crystal	space group	case	functional	remark	result
amorphous mixed oxide of indium, gallium and zinc in the atomic proportions 10:1:1	-	In atom (bonded to 6 O; 2.76 Å from the defect) at interstitial H (charge -1; as a hydroxyl; nearest metals In at 2.6 Å, In at 2.6 Å, In at 2.7 Å, In at 2.8 Å and In at 3.1 Å)	r2SCAN meta-GGA	not checked against measurements; a learned potential made the glass; it may ionize in a larger cell; metals trap two of the electrons, and in HSE06 such forms are almost never as stable as charge +1; without the cell's charged background, about 0.2 eV higher per unit of positive charge; with the core hole its sign may differ	initial-state In 1s core-level binding energy shift relative to the In average in the defect-free film -0.15 eV; initial-state In 1s core-level binding energy shift relative to the same atom in the defect-free structure 0.28 eV
silicon (100) surface in the 2×1 reconstruction with one fluorine atom bonded to each dimer atom	-	surface Si atom (bonded to F and 3 Si, and to N of the adsorbate; 1.1 Å below the adsorbate-free surface's top heavy atom) beside intact adsorbed Ta(NMe2)5, coverage = 0.85/nm2	r2SCAN on r2SCAN+rVV10 geometries	at best metastable, as a reacted form is lower	ground-state QTAIM charge of Si 1.22 e; Bader charge on Si in the core-hole state, including the charge of the hole 0.13 e
CH3C(CH)O* → CH3C(C)O* + H* on the Al-terminated RuAl(100) surface	-	-	harmonic transition-state theory on RPBE//rev-vdW-DF2	-	log10(k_f/s⁻¹) at 200 °C -4.2; log10(k_f/s⁻¹) at 300 °C -1.3; log10(k_f/s⁻¹) at 400 °C 0.7; log₁₀(k_−1/s⁻¹), reverse step, per site with θ = 1 for each reacting adsorbate, T = 300 °C 2.1
scission of surface-bound CNH2 into surface-bound NH2 and a carbon adatom on the Al termination of Ni2Al3(10-11)	-	-	harmonic transition-state theory on rev-vdW-DF2	this method missed its lab check on barriers	log10(k_f/s⁻¹) at 200 °C 7.4; log10(k_f/s⁻¹) at 300 °C 8.4; log10(k_f/s⁻¹) at 400 °C 9.2; log₁₀(k_−1/s⁻¹), reverse step, per site with θ = 1 for each reacting adsorbate, T = 300 °C -5.4
pristine Al(111)	-	band of the bend of CH bonded to two C and Ru (mixed with the bend of CH bonded to two C; the 3rd highest in wavenumber of 6 such; 3 modes per cell) at the reacting site after the step RuCp2 → Ru(C5H5)* + C5H5*, in-plane cell area of 1.1 nm²	rev-vdW-DF2	such values missed their lab check in r2SCAN+rVV10; the product may have lower forms	intensity-weighted average harmonic wavenumber 1036 1/cm
oxygen vacancy near the SiO2/Si(001) interface	-	distance from interface 1 into the amorphous SiO2: 1.1 Å	HISS	one site in one model; a metastable level in HSE06; the same calculation in HSE06 missed its lab check	thermodynamic transition level ε(+2/+1) relative to the Si valence band maximum 0.70 eV
3C-SiC	-	substitutional Cu impurity at the C site (Cu(C)), charge state +2, 1 unpaired electron, free-carrier scattering neglected	PBEsol (partly with r2SCAN force constants) + T-matrix and Boltzmann transport	the same calculation in r2SCAN missed its lab check on dopants that give free carriers; the defect's scattering is probably a little low; leaves out scattering by the defect's spin or reorientation; may not be converged in the phonon mesh; rough, as its electronic state depends on the k-points; sensitive to a small gap between the defect's levels	number density of defects degrading the 300 K lattice thermal conductivity by 10% 1.7e+18 cm^-3; number density of defects degrading the 300 K lattice thermal conductivity by 50% 2.7e+19 cm^-3
MoBr–MoSi2(110) adsorption system (tetragonal substrate, molybdenum/silicon surface termination)	-	-	rev-vdW-DF2	-	shortest Mo–Si bond length between adsorbate and surface 2.35 angstrom; nearest-neighbor distance from adsorbate Mo to surface Mo 2.40 angstrom; Mo–Br bond distance in the adsorbate 2.44 angstrom
m-HfO2	-	S–W defect pair (S(O)–W(Hf)), Q = 0, S = 1, O site, CN 3, avg. d(O–Hf) = 2.08 Å, ~C1	r2SCAN on HSE06 geometries	-	combined contribution of all hafnium atoms to the net spin magnetisation 0.10 electrons; combined contribution of all oxygen atoms to the net spin magnetisation 0.41 electrons; combined contribution of all sulfur atoms to the net spin magnetisation 0.06 electrons; combined contribution of all tungsten atoms to the net spin magnetisation 1.43 electrons
ordered AlSb0.5As0.5	P-4m2	Pd in an interstitial position (Pd(i)), ordered alloy	HSE06 hybrid DFT	a lower state may be missing; a further charge may be stable; this method missed its lab check	maximum stable charge state, q_max 1 e; lowest value of q among the stable charge states 0.00 e
amorphous In-Zn-O with In:Zn = 1:5	-	Zn atom (with a share of the trapped electrons; neighbours O at 1.99, 2.02 and 2.05 Å; nearest metal In at 2.74 Å; 3.77 Å from the defect) at interstitial H (charge -1; as a hydroxyl; nearest metals Zn at 2.4 Å, Zn at 2.5 Å, Zn at 2.7 Å, Zn at 2.8 Å and In at 2.8 Å)	r2SCAN meta-GGA	not checked against measurements; a learned potential made the glass; it may ionize in a larger cell; metals trap two of the electrons, and in HSE06 such forms are almost never as stable as charge +1; includes a lasting rearrangement of the glass; without the cell's charged background, about 0.2 eV higher per unit of positive charge; with the core hole its sign may differ	initial-state Zn 1s core-level binding energy shift relative to the Zn average in the defect-free film 0.75 eV; initial-state Zn 1s core-level binding energy shift relative to the same atom in the defect-free structure 0.54 eV
the aqueous cleavage of the Si-N bond of Si(NH2)2(OH)-NHSiH3 (a cluster model of silicon nitride) by F⁻	-	6 further explicit waters, etchant at 1 mol/L, associative path	PBE0-D3(BJ)/SMD//B3LYP-D4	this method missed its lab check; in ωB97M-V/SMD it lies below a neighboring minimum, so is no barrier from that side	Gibbs free energy of TS3 (Si-N bond cleavage and H transfer) relative to the separated reactants at 25 °C 37.0 kJ mol⁻¹
cubic Sc2O3	Ia-3	interstitial Si	r2SCAN with HSE06 band edges	a lower state may be missing; a charge may not be stable; such peaks were too low in GaN	emission peak energy for radiative hole capture in charge state +1 3.47 eV
polar o-Hf0.5Zr0.5O2 co-doped with cation-site La (3.12%) and anion-site F (1.56%)	-	stress-free cell, one SQS of composition Zr16Hf15LaO63F, uniform +P to -P reversal, polar ↔ spacer layers	r2SCAN+rVV10	another path to the same state is lower	volume per cation site at the transition state 36.08 Å3; computed bandgap energy (at the transition state) 5.02 eV
gaseous AsH(NHMe)2	-	name: bis(methylamino)arsine	G0W0@ωB97X-D3(BJ)//ωB97X-D3(BJ)	not checked against measurements	binding energy of the occupied level numbered 13 from the HOMO, degenerate sets counted once 21.7 eV; binding energy of the occupied level numbered 14 from the HOMO, degenerate sets counted once 22.1 eV; binding energy of the occupied level numbered 15 from the HOMO, degenerate sets counted once 26.9 eV; binding energy of the occupied level numbered 16 from the HOMO, degenerate sets counted once 27.6 eV
gaseous GaH2(hmds)	-	name: (bis(trimethylsilyl)amido)dihydridogallium	binary-encounter-Bethe (BEB) theory on Hartree-Fock orbitals with an ωB97M-V threshold	not checked against measurements	total cross section for ionization by electron impact at 70 eV 28.7 Å²; total cross section for ionization by electron impact at 100 eV 27.8 Å²; total cross section for ionization by electron impact at 200 eV 21.9 Å²; total cross section for ionization by electron impact at 500 eV 12.9 Å²; total cross section for ionization by electron impact at 1000 eV 7.85 Å²
the aqueous cleavage of the Si-O bond of SiF3-OSi(OH)3 (a cluster model of SiO2) by acid hydrolysis with H3O⁺	-	1 further explicit water, etchant at 1 mol/L, associative path	ωB97M-V/C-PCM//B3LYP-D4	this method missed its lab check; the change with temperature is unreliable; a lower path may exist; with so few waters the barrier may be far off	common logarithm of the transition-state theory (TST) rate per bond per second in 1 molar etchant at 80 °C -5.4; common logarithm of the transition-state theory (TST) rate per bond per second in 1 molar etchant at 160 °C -3.6
β-Si3N4(0001) with surface densities of 6.0 nm⁻² for OH and 6.0 nm⁻² for NH	-	ordered monolayer of the silanetriol C6H3F5O3Si (O-H* + R-Si(OH)3 → O-Si(OH)2R* + H2O, R = pentafluorophenyl), molecular coverage 2 nm⁻², 1 per periodic cell	rev-vdW-DF2	the silanes aren't cross-linked	average number of bonds to the surface 1 per molecule; distance from the adsorbed molecule's Si to the surface O it is bonded to 1.63 angstrom
Si diffusion in bulk bcc W	-	-	RPBE	the same calculation in r2SCAN missed its lab check	migration energy of the substitutional silicon–tungsten vacancy complex 1.79 eV
Si substituting for Al near the a-Al2O3/a-InGaZnO4 interface	-	distance from interface 1 into the amorphous Al2O3: 0.9 Å	r2SCAN meta-GGA	one site in one model; shallow levels aren't counted	equilibrium charge state over the entire bandgap of amorphous InGaZnO4 1 e
isolated Ru adatom on Ta(110) whose top layer contains Sb at a fraction of 1/4	-	-	r2SCAN+rVV10	not checked against measurements; the adatom is metastable, as it's lower once it enters or rearranges the surface; probably depends on the cell's size; the added element's arrangement is assumed	exchange-mechanism migration barrier of the adatom at the surface 0.686 eV
the reaction Si2H6* → 2 SiH3* on Si-terminated NiSi2(111) precovered with 7.8 CO per nm²	-	1.15 nm² cell	harmonic transition-state theory on RPBE//rev-vdW-DF2	the surface itself rearranges; the layer rearranges into a lower form than its reference; the layer has a lower arrangement that the search missed; counts from the reactant's rearranged layer; the top may be too high, as its layer is in a higher form than the reactant's; the layer is metastable; the reactant is unbound in this method, so this means little	log10(k_f/s⁻¹) at 200 °C -6.7; log10(k_f/s⁻¹) at 300 °C -3.6; log10(k_f/s⁻¹) at 400 °C -1.4
bilayer of BiTeI (Te-Bi-I from the bottom) sliding from AbC AbC to AbC BcA stacking	-	stacking order: bottom → top, anions: uppercase	optB86b-vdW	not checked against measurements; sensitive to the choice of valence shells	interlayer binding energy for AbC AbC stacking 17.95 meV/Å^2; interlayer sliding barrier out of the AbC AbC stacking 26.58 meV per unit cell; area-normalised sliding barrier from the AbC AbC stacking 1.629 meV/Å^2; interlayer slip barrier from AbC BcA stacking 16.47 meV per unit cell; τ_max for interlayer sliding out of AbC AbC stacking 318 MPa
zinc-blende Si0.5Ge0.5	F-43m	B–F defect pair (B(Ge)–F(i)), an ordered alloy, charge -1, spin 1/2, about Cs symmetry, nucleus: Si with 4 Ge at 2.38 to 2.40 Å, 5.54 Å from the atom with the most spin, mean of 2 alike	r2SCAN on HSE06 geometries	this charge is never the stable one; probably depends on the cell's size; the isotropic part lacks core polarization	Fermi-contact hyperfine coupling a for silicon-29 -30.3 MHz; axial component b of the ²⁹Si hyperfine tensor (A∥ = a + 2b) -2.24 MHz
As vacancy complexed with H near the interface of coherently strained In0.5Ga0.5As on InP(001)	-	at a depth of 0.8 Å in the In0.5Ga0.5As from interface 1	HSE06 hybrid DFT	one site in one model; this method missed its lab check	isotropic In-115 hyperfine coupling constant of the atom with the largest spin density, charge state +1 840.0 MHz
HNMe2 adsorbed on α-cristobalite SiO2(101) with 4.9 NH2 per nm²	-	adsorbed without dissociation, 0.61/nm²	rev-vdW-DF2//r2SCAN+rVV10	not checked against measurements; the surface is metastable, as it has a lower form	E_slab+ads − E_slab − E_ads,free -0.51 eV
zinc-blende GaAs	F-43m	As on Ga's site next to interstitial H, charge 0, spin 1/2, about C3v symmetry, nucleus: Ga with 4 As at 2.44 to 2.45 Å, 2.45 Å from the atom with the most spin, mean of 6 alike	r2SCAN on HSE06 geometries	this charge is never the stable one	site spin magnetisation (Voronoi-cell integration) 0.005 electrons
the aqueous oxidation of the Ge-Si bond of Ge(OH)2F-SiH3 (a cluster model of SiGe) by peracetic acid	-	3 further explicit waters, etchant at 1 mol/L, multistep oxidation	PBE0-D3(BJ)/SMD//B3LYP-D4	this method missed its lab check	Gibbs free energy of the first intermediate (adduct) relative to the separated reactants at 25 °C 37.8 kJ mol⁻¹; Gibbs energy of the second transition state relative to the separated reactants (Si-O forms and Ge-O breaks, 25 °C) 60.1 kJ/mol; free energy of the second intermediate with respect to the isolated reactants, bond unbroken, 25 °C 54.8 kJ mol⁻¹; Gibbs energy of the third transition state relative to the separated reactants (Ge-O forms, Ge-Si breaks, O-O breaks and H transfer, 25 °C) 57.9 kJ/mol
the aqueous equilibrium [Co(C2H5O7P2)(H2O)3] ⇌ [Co(C2H4O7P2)(H2O)3]⁻ + H⁺	-	ligand, in any protonation state: 1-hydroxyethane-1,1-diphosphonate	PBE0-D3(BJ)/SMD//B3LYP-D4 with 12 explicit outer waters	the same calculation in ωB97M-V/SMD missed its lab check; the method's mean absolute error on like measurements is 2.2 log units; a ligand is largely a radical, so the oxidation state is only formal	−log₁₀ K_a (T = 25 °C) -0.5
sphalerite-structure GaN:(Mg,W) with 37.5 at.% Mg and 12.5 at.% W relative to all cations	-	zero stress, one Ga24Mg18W6N48 special quasirandom structure (SQS)	r2SCAN meta-GGA	not checked against measurements	unit-cell dimension a 4.623 angstrom
clean strained Si(001)-(2×1), ε_∥ = −1.5%	-	neutral N atom on Si's site, A = 2.29 nm² per surface cell	rev-vdW-DF2//r2SCAN+rVV10	r2SCAN+rVV10 missed its lab check; includes a rearrangement of the surface; the dopant has lost some of that site's bonds	E_seg, 9th → 2nd layer (negative if favorable) -0.95 eV
HfO2:Gd,F (P21/c monoclinic) with 12.5% cation-site Gd and 6.25% anion-site F	-	zero stress, one Hf28Gd4O60F4 special quasirandom structure (SQS)	HSE06 hybrid DFT	-	direction-averaged clamped-strain static permittivity 16.6; smallest principal static relative permittivity, strain-clamped 14.5; intermediate principal clamped static permittivity ε^S 17.3; largest principal static relative permittivity ε^S 18.2